Simulation summary

Task: estimate the sX-LDA result for the (100) surface of Ba2Sr2P2O (I4/mmm) (9.6 Å film).
Answer: computed band gap 0.84 eV

Task: estimate the mBEEF result for the (10-10) facet of La2Zn3Al6 (P-62m, #189) (6.7 Å thin film).
Answer: computed band gap 0.00 eV

Q: What does HSE03 give for the (11-20) facet of HfCu2 (P6/mmm, #191) (6.3 Å thin film)?
A: The computed band gap is 0.00 eV.

Task: estimate the BEEF-vdW result for the (110) facet of Al2PSb (I-42d, #122) (6.2 Å thin film).
Answer: computed band gap 0.23 eV

Q: What does HSE12 give for Ge3Si (Pmc2_1, #26)?
A: The computed band gap is 0.88 eV.

Task: estimate the HSE06 result for Al2Nb2C3 (C2/m, #12).
Answer: computed band gap 0.00 eV

Task: estimate the r²SCAN+rVV10 result for the (100) facet of Mg3Hg2Se5 (I-4m2, #119) (8.5 Å thin film).
Answer: computed band gap 1.47 eV

Q: What does HSE06 give for TaMnPt2 (I4/mmm)?
A: The computed band gap is 0.00 eV.

Task: estimate the rev-vdW-DF2 result for a nanosheet of Hf3ZrS8 (R-3m, #166) (layer number N = 1).
Answer: computed band gap 1.15 eV

Q: What does HISS give for the (010) facet of Y4Co4Ga (C2/m, #12) (6.0 Å thin film)?
A: The computed band gap is 0.00 eV.

Task: estimate the PBEsol result for the (100) facet of Ba4Ag2O (P2_1/m, #11) (14.6 Å thin film).
Answer: computed band gap 0.00 eV

Q: What does evGW@r²SCAN give for BiSb3Ge2O10 (P1, #1)?
A: The computed band gap is 4.49 eV.

Task: estimate the HSE06 result for a slab cut parallel to the (010) plane of elemental gallium (ca. 12 Å thick, outermost gallium exchanged for aluminum).
Answer: computed band gap 0.00 eV

Task: estimate the r²SCAN+rVV10+SOC result for the (110) surface of BaCd2 (Imma) (4.4 Å film).
Answer: computed band gap 0.00 eV

Q: What does HSE06 give for the (010) facet of IrPdGe2 (Pmn2_1, #31) (11.1 Å thin film)?
A: The computed band gap is 0.00 eV.

Task: estimate the SOGGA result for the (100) facet of BaAu2BiSb (P4/nmm, #129) (7.4 Å thin film).
Answer: computed band gap 0.00 eV

Task: estimate the r2SCAN result for the (11-20) facet of HfV3C4 (R-3m, #166) (6.0 Å thin film).
Answer: computed band gap 0.00 eV

Task: estimate the HSE06 result for the (11-20) facet of Mg4Pd3Au (R-3m, #166) (4.5 Å thin film).
Answer: computed band gap 0.00 eV

Task: estimate the r2SCAN result for Ni3Bi2Te2 (C2/m, #12).
Answer: computed band gap 0.00 eV

Q: What does HSE06 give for the (11-20) facet of Ga3AlPAs3 (P3m1, #156) (4.0 Å thin film)?
A: The computed band gap is 2.61 eV.

Q: What does HSE06 give for Cr2Hf2C3 (C2/m)?
A: The computed band gap is 0.00 eV.

Task: estimate the PBEsol result for the (110) surface of Zr3TiRh4 (P4/mmm) (8.8 Å film).
Answer: computed band gap 0.00 eV

Task: estimate the HSE12s result for Zr2RhAu6 (C2/m, #12).
Answer: computed band gap 0.00 eV

Q: What does r2SCAN give for HgCd4S2Se3 (Cm, #8)?
A: The computed band gap is 0.60 eV.

Task: estimate the r2SCAN result for the (11-20) facet of GeSi8C (R3m, #160) (7.4 Å thin film).
Answer: computed band gap 0.00 eV

Task: estimate the evGW0@r²SCAN result for YCuMoWO8 (P1, #1).
Answer: computed band gap 1.89 eV

Q: What does HSE06 give for a nanosheet of WMoS2Te2 (Pm, #6) (3L) (remark: doubtful)?
A: The computed band gap is 0.37 eV.

Q: What does HSE06 give for the (010) facet of HfTaNiSi2 (C2/m, #12) (7.6 Å thin film)?
A: The computed band gap is 0.00 eV.

Task: estimate the PBEsol result for a slab cut parallel to the (110) plane of ZrAuGa (ca. 13 Å thick, outermost gallium exchanged for indium).
Answer: computed band gap 0.00 eV

Task: estimate the r2SCAN result for a slab cut parallel to the (10-10) plane of CaPtAl (slab thickness of about 12 Å, surface indexed in the ordered cell).
Answer: computed band gap 0.00 eV

Q: What does HLE17 give for HfNb2N (P4/nmm, #129)?
A: The computed band gap is 0.00 eV.

Task: estimate the LDA result for the (11-20) facet of K4CdBi2 (R-3m, #166) (12.2 Å thin film).
Answer: computed band gap 0.29 eV